Simulation summary

initially bare Cu(111), then modified (added I: 1.5 per nm²), recoil ejection of CuI from the surface, kick along the outward normal to the group CuI as a whole with ligands that it shared with its neighbours, which has 9 Cu-Cu and 2 I-Cu bonds to the surface and whose Cu lies 2.22 Å below the highest atom, 0.66 nm² cell at 0 K, one trajectory after a recoil of 5.343 eV; r2SCAN molecular dynamics; CuI restoring force (t = 23.72 fs): 1.61 eV/Å; CuI restoring force (t = 48.87 fs): 1.64 eV/Å; CuI restoring force (t = 75.71 fs): 1.71 eV/Å; CuI restoring force (t = 105.79 fs): 1.60 eV/Å; CuI restoring force (t = 141.14 fs): 1.32 eV/Å; CuI restoring force (t = 188.97 fs): 1.01 eV/Å